DFT results

With LAK on r²SCAN geometries, we obtain for an O atom (bonded to 2 In and 1 Ga; 2.98 Å from the defect) at an O vacancy (charge +2; the missing O was bonded to 1 In, 1 Ga and 1 Zn; nearest metals Zn at 2.4 Å, In at 2.5 Å, Ga at 2.8 Å, Zn at 3.1 Å and Zn at 3.3 Å) in amorphous phase of In-Ga-Zn-O with 1:3:2 cation stoichiometry (remark: such values missed their lab check; a learned potential made the glass; the sign means little, as η is near 1) a C_Q(¹⁷O) of -5.41 MHz.

Calculations on an O atom (bonded to 1 In and 2 Zn; 2.81 Å from the defect) at an O vacancy holding one H (charge +1; as H on metal; the missing O was bonded to 3 In and 1 Ga; nearest metals In at 2.2 Å, Ga at 2.3 Å, In at 2.3 Å, In at 2.7 Å and Ga at 3.6 Å) in InGaZnO4 in the amorphous phase with LAK on r²SCAN geometries (remark: such values missed their lab check; a learned potential made the glass) yield a C_Q(¹⁷O) of -3.41 MHz.